First-principles data

* CF₂ adsorbed on α-cristobalite SiO₂(101) with 4.9 × 10¹⁴ single silanols per cm², coverage 0.61 per nm², intact: CCSD(T)-corrected RPA+rSE//r²SCAN+rVV10 (remark: not checked against measurements; at best metastable, as a reacted form is lower in r2SCAN+rVV10) adsorption energy, defined as E(adsorbate/surface) − E(surface) − E(free adsorbate) -0.32 eV